Simulation summary

crystal, symmetry, case, functional, remark, result
Pt₃Cd, Cmmm, in the Pt₃In lattice, HSEsol+SOC, -, density of states within about 0.2 eV of the Fermi level 0.599 states/eV per atom; mean Fermi velocity 4.767 10⁵ m/s
NbZn6Sn, P4/mmm, -, optB88-vdW, -, density of states within about 0.2 eV of the Fermi level 0.417 states/eV per atom
hcp silver, -, -1% biaxial strain parallel to (11-20), v2-sregTM, -, density of states within about 0.2 eV of the Fermi level 0.282 states/eV per atom; mean Fermi velocity 13.39 10⁵ m/s
Mo₅Al, Cmmm, -, rev-vdW-DF2, -, density of states within about 0.2 eV of the Fermi level 0.966 states/eV per atom
CuAl, Cmme, -, WC, doubtful, density of states within about 0.2 eV of the Fermi level 0.260 states/eV per atom
CrB-type NbB, Cmcm, -, DFT (r2SCAN), -, "density of states within about 0.2 eV of the Fermi level 0.231 states/eV per atom; mean Fermi velocity 6.121 10⁵ m/s; Drude plasma energy (mean over directions) 4.933 eV; resistivity times mean free path, ρλ (mean over directions) 14.09 10⁻¹⁶ Ω m²"
ScZrIr2, Cmmm, -, hybrid DFT (HSE06), -, density of states within about 0.2 eV of the Fermi level 0.308 states/eV per atom; mean Fermi velocity 7.443 10⁵ m/s
Y3CuAl5, P-62m, -, HISS+SOC, -, density of states within about 0.2 eV of the Fermi level 0.336 states/eV per atom
Ba2NiCu, Amm2, -, DFT-PBEsol, -, "density of states within about 0.2 eV of the Fermi level 0.838 states/eV per atom; mean Fermi velocity 3.162 10⁵ m/s; shear modulus (Hill average) 10.20 GPa; Young's modulus (Hill average) 25.63 GPa; Drude plasma energy (mean over directions) 3.285 eV; resistivity times mean free path, ρλ (mean over directions) 18.68 10⁻¹⁶ Ω m²"
RuRh₄Ga₅, P4/mmm, in the RuRh₄Al₅ lattice, PBEsol+SOC, -, density of states within about 0.2 eV of the Fermi level 0.271 states/eV per atom
PdGeTe, F-43m, -, DFT (r2SCAN), -, "density of states within about 0.2 eV of the Fermi level 0.160 states/eV per atom; mean Fermi velocity 5.374 10⁵ m/s; Drude plasma energy (mean over directions) 2.268 eV; resistivity times mean free path, ρλ (mean over directions) 58.96 10⁻¹⁶ Ω m²"
Ta2CuCS2, P3m1, -, TM, -, density of states within about 0.2 eV of the Fermi level 0.227 states/eV per atom